DFT results

formula	symmetry	theory	average Bader volume of Mg [Å³]	average Bader volume of In [Å³]	average Bader volume of Ga [Å³]
intermetallic Mg5In2Ga2	Cmce, No. 64	r2SCAN meta-GGA	8.0	41.4	37.1